| crystal | system | functional | remark | shortest bond length As-H [Å] | longest bond length As-H [Å] | bond length As-Al (to the surface) [Å] | height above the adsorbate-free surface's top heavy atom [Å] |
|---|---|---|---|---|---|---|---|
| pristine AlN(10-10) | As atom (bonded to 3 H, and to Al of the surface) of intact adsorbed AsH3, surface coverage 1.08 nm⁻² | r2SCAN+rVV10 | at best metastable, as a reacted form is lower | 1.50 | 1.51 | 2.61 | 2.3 |